{"formula": "amorphous In-Ga-Zn oxide (In:Ga:Zn = 5:1:6)", "case": "O atom (of a hydroxyl; neighbours Zn at 2.01 Å (which has 4 O), In at 2.21 Å (6 O), In at 2.22 Å (6 O); H at 0.984 Å; 0.98 Å from the defect) at interstitial H (charge +1; as a hydroxyl; nearest metals Zn at 2.4 Å, Ga at 2.5 Å, In at 2.7 Å, In at 2.7 Å and In at 3.0 Å), 1 eV broadening, energy scale calibrated to ZnO's measured peak", "xc": "LAK with a full core hole on r²SCAN geometries", "remark": "such values missed their lab check; a learned potential made the glass; includes a lasting rearrangement of the glass", "onset of the O K-edge absorption (where the cross-section reaches 0.25 Mb) [eV]": 533.98, "centroid of the O K-edge absorption (over 528 to 548 eV) [eV]": 539.38, "peak energy of the O K-edge absorption (the only peak) [eV]": 539.1}
{"formula": "amorphous 2:3:1 indium-gallium-zinc oxide", "case": "O atom (bonded to 1 In and 3 Ga at 1.88 to 2.40 Å), pristine structure from quench run 3", "xc": "HSE06 on r²SCAN geometries", "remark": "such values missed their lab check; a learned potential made the glass", "quadrupole coupling C_Q of ¹⁷O [MHz]": 3.32}
{"formula": "diamond cubic Si", "sg": "Fd-3m", "case": "Se on Si's site next to Sn on Si's site, charge +1, spin 1/2, about C3v symmetry, nucleus: Si with 4 Si at 2.35 to 2.36 Å, 5.81 Å from the atom with the most spin, mean of 3 alike", "xc": "HSE06", "remark": "probably depends on the cell's size", "net spin on the atom (in its Voronoi cell) [electrons]": 0.005, "net s spin on the atom (in its PAW sphere) [electrons]": 0.002, "net p spin on the atom (in its PAW sphere) [electrons]": 0.001}
{"formula": "fluorinated anatase TiO2(101), with 10.3 F per nm²", "case": "reaction Ti* + 4 F* + 2 HCOOH(g) → Ti vacancy + TiF2(HCOO)2(g) + 2 HF(g) at a top Ti atom (originally bonded to 4 O and 2 F), 1.16 nm² cell", "xc": "ωB97M-V//r²SCAN+rVV10", "remark": "r2SCAN+rVV10 missed its lab check on which materials etch", "overall reaction energy per atom removed [eV]": 4.28}
{"formula": "normal Si–N bond close to the interface of nitrided SiO2 on Si(001)", "case": "0.0 Å into the amorphous SiO2 from interface 2, total charge 0, reaction: Si-N + H2 → Si-H + H-N", "xc": "r²SCAN+rVV10 + transition-state theory with a kT/h prefactor", "remark": "one path at one site in one model; not checked against measurements", "log10 of the zero-point-corrected forward rate per second (at 125 °C)": -8.6, "log10 of the zero-point-corrected forward rate per second (at 400 °C)": 0.4, "log10 of the zero-point-corrected reverse rate per second (at 125 °C)": 0.8, "log10 of the zero-point-corrected reverse rate per second (at 400 °C)": 6.0}
{"formula": "InGaZnO4 (indium gallium zinc oxide)", "sg": "P2/m, No. 10", "case": "Zn_Ga-N_O associate, ordered cation arrangement, at the O site with 2 Ga and 2 Zn nearest neighbours, mean distance 1.99 Å, net magnetization 2 μB in charge state +2 and 1 μB in charge state +1, metastable structure in charge state +2", "xc": "HSE06", "remark": "one charge is never the lowest (negative U); such values missed their lab check", "relaxation energy (charge +2, from the geometry of charge +1) [eV]": 1.23, "Huang Rhys factor (charge +2, from the geometry of charge +1)": 47, "effective phonon energy (charge +2, along the +2/+1 configuration coordinate) [meV]": 22, "relaxation energy (charge +1, from the geometry of charge +2) [eV]": 1.44, "Huang Rhys factor (charge +1, from the geometry of charge +2)": 54, "effective phonon energy (charge +1, along the +2/+1 configuration coordinate) [meV]": 24}
{"formula": "amorphous 10:1:1 indium-gallium-zinc oxide", "case": "In atom (bonded to 5 O; 3.47 Å from the defect) at interstitial H (charge -1; as H on metal; nearest metals In at 1.7 Å, In at 2.0 Å, In at 3.1 Å, In at 3.5 Å and Ga at 3.7 Å)", "xc": "HSE06 on r²SCAN geometries", "remark": "such values missed their lab check, which had only other elements; a learned potential made the glass; usually not the lowest form at this charge", "quadrupole coupling C_Q of ¹¹⁵In [MHz]": 317}
{"formula": "gas-phase dissociative electron attachment e⁻ + GaCl2(hmds) → GaCl(hmds) + Cl⁻", "case": "hmds: bis(trimethylsilyl)amido", "xc": "B2GP-PLYP-D3(BJ)//ωB97X-D3(BJ)", "remark": "not checked against measurements", "thermochemical threshold energy at 0 K [eV]": 0.80}
{"formula": "bixbyite diindium trioxide", "case": "Tc_In defect, charge +3, spin 1/2, on the In site with 6 O at a mean 2.19 Å, about C2 symmetry, nucleus: O with 1 Tc at 1.85 Å and 3 In at 2.34 to 2.42 Å, 1.85 Å from the atom with the most spin, mean of 2 alike", "xc": "PBEsol on HSE06 geometries", "isotropic ¹⁷O hyperfine coupling a [MHz]": -3.25, "axial ¹⁷O hyperfine coupling b (A∥ = a + 2b) [MHz]": -14.1, "quadrupole coupling eQVzz/h of ¹⁷O [MHz]": 2.98, "net spin on the atom (in its Voronoi cell) [electrons]": 0.091}
{"formula": "bare Pt(111) surface", "case": "N atom (in NH; bonded to H, and to 3 Pt of the surface) of the adsorbed product of the step NH2* → NH* + H* (earlier: NH2 is adsorbed alone), coverage = 0.94/nm2", "xc": "r²SCAN+rVV10", "remark": "the program warned about the relaxation's electronic state; the product may have lower forms", "bond length N-H [Å]": 1.02, "bond length N-Pt (to the surface) [Å]": 1.99, "height above the adsorbate-free surface's top heavy atom [Å]": 1.1}
{"formula": "reaction Al(CH3)2Cl* → Al(CH3)2* + Cl* on Al/Ni-terminated NiAl(110) precovered with 3.7 (Cp) per nm²", "case": "1.64 nm² surface supercell", "xc": "RPBE//rev-vdW-DF2", "remark": "only an estimate, as no saddle converged", "activation barrier from the adsorbed reactant [eV]": 0.70, "energy of the transition state relative to the gas-phase reactant [eV]": 0.77}
{"formula": "Ir substituting for one Al atom at a depth of 4.2 Å in Al/Ru-terminated RuAl(110)", "xc": "RPBE on rescaled rev-vdW-DF2 geometries", "remark": "the same calculation in rev-vdW-DF2 missed its lab check on pure metals", "substitution energy (Ir taken from solid Ir, Al returned to solid Al) [eV]": 2.00}
{"formula": "TaC", "sg": "Fm-3m", "case": "free-standing 1.74 nm thick (110) film, 11 atomic layers, 300 K, current along [1-10]", "xc": "RPBE on rescaled r²SCAN geometries", "remark": "not checked against measurements", "ballistic conductance per width (Fermi level shifted by -0.2 eV) [G₀/nm]": 15.8, "ballistic conductance per width (Fermi level shifted by -0.1 eV) [G₀/nm]": 15.6, "ballistic conductance per width (Fermi level shifted by +0.1 eV) [G₀/nm]": 15.3, "ballistic conductance per width (Fermi level shifted by +0.2 eV) [G₀/nm]": 14.7}
{"formula": "fragmentation of surface-bound SiH3SiH2SiH2 into SiH3SiH2 and SiH2 adsorbates on NiSi(010) (Ni and Si in the terminating layer, unit cell edges b < a < c)", "xc": "r²SCAN+rVV10//rev-vdW-DF2", "remark": "not checked against measurements; an adsorbate has partly split", "reaction energy (each species adsorbed separately) [eV]": -1.01}
{"formula": "pristine Mo(110)", "case": "band of the bend of SiH bonded to four Mo (the higher in wavenumber of 2 such; one mode per cell) at the reacting site after the step SiH3* → SiH2* + H* (earlier: SiH4 dissociates at its bond to H), 1.1 nm² supercell", "xc": "PBEsol", "remark": "such values missed their lab check in r2SCAN+rVV10; the product may have lower forms", "harmonic wavenumber [cm-1]": 573}
{"formula": "the gas-phase ligand exchange SiH2F2 + BH3 → SiH3F + BH2F", "xc": "transition-state theory with Eckart tunneling on CCSD(T)//ωB97X-D3(BJ)", "remark": "not checked against measurements", "log10 of the rate constant in cm³ molecule⁻¹ s⁻¹ (100 °C, high-pressure limit)": -21.8, "log10 of the rate constant in cm³ molecule⁻¹ s⁻¹ (200 °C, high-pressure limit)": -20.0, "log10 of the rate constant in cm³ molecule⁻¹ s⁻¹ (300 °C, high-pressure limit)": -18.8, "log10 of the rate constant in cm³ molecule⁻¹ s⁻¹ (400 °C, high-pressure limit)": -17.9}
{"formula": "amorphous 1:2:1 indium-gallium-zinc oxide", "case": "Zn atom (bonded to 4 O at 1.93 to 1.98 Å) (the higher in coupling of 2 such), pristine structure from quench run 7", "xc": "HSE06 on r²SCAN geometries", "remark": "such values missed their lab check; a learned potential made the glass", "quadrupole coupling C_Q of ⁶⁷Zn [MHz]": 10.5}
{"formula": "reaction Co(EtCp)2(g) + 5 CH3OH(g) → Co(s) + 7 C2H4(g) + 5 HCHO(g)", "xc": "ωB97M(2) with measured sublimation enthalpies", "remark": "the same calculation in ωB97M-V missed its lab check", "reaction enthalpy at 298 K [eV]": 8.28}
{"formula": "Si3N4/Al0.25Ga0.75N (polar faces)", "case": "N atom (bonded to 1 H at 1.02 Å and 2 Si at 1.75 to 1.81 Å; 2.7 Å from the defect's centre; 2.2 Å into the amorphous Si3N4 from the interface at the N face (000-1) of Al0.25Ga0.75N) at an N vacancy (charge -1; 3.7 Å into the amorphous Si3N4 from the interface at the N face (000-1) of Al0.25Ga0.75N) in a stack", "xc": "r²SCAN ΔSCF on HSE06 geometries", "remark": "atoms' shifts narrowly missed their lab check; one small model of the interface", "core-level N 1s binding-energy shift (relative to the same atom without the defect) [eV]": -0.27}
{"formula": "interstitial H near the interface of amorphous Al2O3 on amorphous Si3N4", "case": "3.8 Å into the amorphous Si3N4 from interface 2, bonded to 1 N at charge +1, bonded to 1 Si at charge -1", "xc": "HISS", "remark": "one site in one model; not converged with the cell's size; its depth differs with its charge; the same calculation in HSE06 missed its lab check", "transition level above valence band of amorphous Si3N4 (+1/-1) [eV]": 2.55}
{"formula": "gas-phase formation of RuH2(O)F2 and HF from RuH(O)F3 and H2 by protonolysis", "xc": "transition-state theory with Eckart tunneling on r²SCAN-D4//ωB97X-D3(BJ)", "remark": "the same calculation in ωB97M-V missed its lab check on rates; a species has a lower, rearranged form", "log10 of the rate constant in cm³ molecule⁻¹ s⁻¹ (100 °C, high-pressure limit)": -25.4, "log10 of the rate constant in cm³ molecule⁻¹ s⁻¹ (200 °C, high-pressure limit)": -22.6, "log10 of the rate constant in cm³ molecule⁻¹ s⁻¹ (300 °C, high-pressure limit)": -20.8, "log10 of the rate constant in cm³ molecule⁻¹ s⁻¹ (400 °C, high-pressure limit)": -19.4}
{"formula": "bare Ir(111) surface", "case": "Cl atom (in Cl2MoO; bonded to Mo, and to Ir of the surface) of the adsorbed product of the step MoO2Cl2 → MoOCl2* + O*, coverage = 0.98/nm2", "xc": "PBEsol ΔSCF on r²SCAN+rVV10 geometries", "remark": "its lab check passed, but had no case like this; the product may have lower forms", "core-level Cl 2p3/2 binding energy (from the Fermi level, calibrated to one measured line) [eV]": 198.71}
{"formula": "wurtzite ZnO doped with 25% Be on the cation sites", "case": "(0001) film, +3% biaxial strain, Zn36Be12O48 SQS cell, homogeneous polarization switching via the h-BN-like structure", "xc": "r²SCAN+rVV10", "remark": "not checked against measurements", "switching barrier [meV per formula unit]": 156.7, "energy of the reversed state relative to the start, with the dopants left in place [meV per formula unit]": -2.9, "spontaneous polarization (half the charge switched along c) [μC/cm²]": 80.4}
{"formula": "α-cristobalite SiO2(101) with 4.9 single silanols per nm²", "case": "band of the symmetric Ru-C stretch of CH bonded to two C and Ru (one mode per cell) at the reacting site before the step O-Ru(C5H5)* + H2O → O-Ru(OH)* + CpH (earlier: RuCp2 binds at O-H and loses Cp as CpH), 1.6 nm² cell", "xc": "PBEsol", "remark": "such values missed their lab check in r2SCAN+rVV10; less sure, as it couples to atoms that were held", "harmonic wavenumber [cm-1]": 439}
{"formula": "pristine InAs(110)", "case": "surface In atom (bonded to 3 As, and to N of the adsorbate; 0.3 Å below the adsorbate-free surface's top heavy atom; one of 2 alike) beside the adsorbed product of the step N2H4 → NHNH2* + H* (N2H4 dissociates at a bond to H), coverage = 0.64/nm2", "xc": "PBEsol ΔSCF on r²SCAN+rVV10 geometries", "remark": "its lab check passed, but had no case like this; the product may have lower forms", "core-level In 3d5/2 binding-energy shift (relative to the substrate's own line) [eV]": -0.04}
{"formula": "scission of Si3H8* into SiH3SiH2* and SiH3* on Si-terminated MoSi2 (112) in its tetragonal form, precovered with 6.5 Br atoms per nm²", "case": "1.24 nm² surface supercell", "xc": "harmonic transition-state theory on r²SCAN+rVV10//rev-vdW-DF2", "remark": "the same calculation in rev-vdW-DF2 missed its lab check on clean surfaces' barriers; the surface itself rearranges; the layer rearranges into a higher form than its reference, and a lower one may exist; the layer has a lower arrangement that the search missed; the barrier may be too high, as the path starts above the reactants' lowest state", "log10 of the backward rate constant in s⁻¹ (300 °C, per site at unit coverages)": -3.4}
{"formula": "MgO (magnesium monoxide)", "case": "V_Mg-Na_Mg associate, charge 0, spin 3/2, about Cs symmetry, nucleus: O with 6 Mg at 2.09 to 2.16 Å, 2.77 Å from the atom with the most spin", "xc": "HSE06", "principal ¹⁷O hyperfine value (smallest in size) [MHz]": 0.91, "principal ¹⁷O hyperfine value (middle in size) [MHz]": 0.93, "principal ¹⁷O hyperfine value (largest in size) [MHz]": -12.2, "core-polarization part of the isotropic ¹⁷O hyperfine coupling [MHz]": 3.62}
{"formula": "bare W(110) surface", "case": "Si atom (in ClSi; bonded to Cl, and to 4 W of the surface) of reacted SiCl2 (split into ClSi (on W) and Cl (on W)), coverage = 0.88/nm2", "xc": "RPBE ΔSCF on r²SCAN+rVV10 geometries", "remark": "not checked against measurements; other products may be lower", "core-level Si 2p3/2 binding-energy shift (relative to Si bonded to 2 Cl in gaseous SiCl2, after adding the adsorbate-free surface's work function) [eV]": -5.05}
{"formula": "Al(CH3)3* → Al(CH3)2* + CH3* step on a mixed Al/Sc-terminated Al3Sc(111) slab carrying 7.7 co-adsorbed Br per nm²", "case": "1.16 nm² surface supercell", "xc": "r²SCAN+rVV10//rev-vdW-DF2", "remark": "the same calculation in rev-vdW-DF2 missed its lab check on clean surfaces' barriers; it binds differently on the clean surface", "energy of the transition state less that on the clean surface, both relative to the gas [eV]": 2.08}
{"formula": "substrate-free ZrO2 film with a thickness of 6 cation layers, cut parallel to the (111) plane of the polar Pca21 crystal", "case": "polar axis c, with 1 × (OH⁻ added on the positive face and H⁺ added on the negative face), doped with 1 La for Zr and 1 interstitial H per 46 Å² cell, dopants in the outermost cation layer at the polarization's positive face", "xc": "r²SCAN+rVV10", "remark": "not checked against measurements", "mean change on doping in the bond vectors of cation layer 1 (counted from the polarization's positive face) [Å]": 0.36, "mean change on doping in the bond vectors of cation layer 2 (counted from the polarization's positive face) [Å]": 0.08, "mean change on doping in the bond vectors of cation layer 3 (counted from the polarization's positive face) [Å]": 0.02, "mean change on doping in the bond vectors of cation layer 4 (counted from the polarization's positive face) [Å]": 0.01, "mean change on doping in the bond vectors of cation layer 5 (counted from the polarization's positive face) [Å]": 0.00, "mean change on doping in the bond vectors of cation layer 6 (counted from the polarization's positive face) [Å]": 0.00}
{"formula": "adsorbed WF6 on fluorinated monoclinic-phase ZrO2(001) with a bridging F density of 7.5 nm⁻²", "case": "associative (non-dissociative) adsorption at 0.93 nm⁻²", "xc": "r²SCAN+rVV10", "net Bader charge on the adsorbate [e]": -0.30, "vacuum level shift on adsorption [eV]": 0.39}
{"formula": "fluorinated m-HfO2(-111), F areal density 18.3 × 10¹⁴ cm⁻²", "case": "reaction Hf(C2H5)* + 3 F* → Hf vacancy + HfF3(C2H5)(g) at a top Hf atom (originally bonded to 6 F; already out on the surface, 6.3 Å from its lattice site), for a reconstructed variant of the surface, lateral cell area 1.31 nm²", "xc": "ωB97M-V//r²SCAN+rVV10", "remark": "not checked against measurements; the surface has many rebuilt forms, and lower ones may exist; the surface is metastable, as it has a lower form", "desorption energy of the etch product [eV]": 2.57}